With optB88-vdW//rev-vdW-DF2, we obtain for MeCp adsorbed on Si-terminated ZrSi2(021) (axes c < a < b) (remark: the same calculation in rev-vdW-DF2 missed its lab check) a ΔE_form (ref. CH4(g) and H2(g)) of 5.34 eV.